Computed values

According to PBE+D3(BJ), a neutral vacant Sn site (Va_{Sn}) in monoclinic TiSnS4 (space group P2/m, No. 10) (24-atom cell) (remark: doubtful: the cell, or its vacuum, may be too small for this result) has a density of electronic states g(E) within roughly 0.4 eV on either side of the Fermi level of 0.193 states/eV per atom. At the hybrid DFT (HSE06) level, rhombohedral LiAgCl2 (space group R3m, No. 160) shows a theoretical electronic band gap of 3.83 eV. According to DFT (PBEsol), pyrite-type palladium diselenide has a formation energy from the elements of -0.30 eV atom⁻¹. At the DFT (PBEsol) level, Ni6AlBi (space group Pmm2) shows a density of electronic states g(E) within roughly 0.4 eV on either side of the Fermi level of 0.839 states/eV per atom. At the DFT (PBE) level, the (110) surface of HfW (space group Pm-3m) (7.0 Å film) shows a WF of 4.58 eV. At the DFT (PBEsol) level, the (11-20) surface plane of trigonal In2AsSb (space group P3m1, No. 156) (4.4 Å film) shows a surface energy of 0.37 J m-2. According to BLYP, Sb substituting for Si in Sn3SiGe4 (space group P-43m) (1 in 4) (remark: doubtful: it includes the strain energy of another functional's geometry) has a substitution energy E_sub of 0.05 eV. At the DFT (PBEsol) level, tetragonal copper zinc tin sulfide (space group I-42m, No. 121) shows a theoretical maximum gap around the Fermi energy of 0.399 eV and a theoretical ε(lowest unoccupied) − ε(highest occupied) of 0.000 eV. At the r2SCAN+rVV10 level, Co3Ir (space group P63/mmc) shows a net magnetization of 1.62 μ_B/atom. According to DFT (PBEsol), a neutral Al vacancy in InAlAsSb (space group R3m) (28-atom cell) has a density of electronic states g(E) within roughly 0.4 eV on either side of the Fermi level of 0.409 states/eV per atom. At the DFT (PBEsol) level, a neutral vacant Pa site (Va_{Pa}) in tetragonal YPaO4 (space group I41/amd, No. 141) (24-atom cell) shows a theoretical maximum gap around the Fermi energy of 2.948 eV and a theoretical ε(lowest unoccupied) − ε(highest occupied) of 0.000 eV. According to PW91, a two-dimensional structure of monoclinic ZrSnS4 (space group P2/m, No. 10) (1 layer) has a conduction band minimum below the vacuum level of 6.36 eV.